Task: estimate the HSE06 result for V2Si [I4/mcm].
Answer: incompressibility 208 GPa

Task: estimate the PBEsol result for Hf3TaC4 [Pmmm].
Answer: incompressibility 279 GPa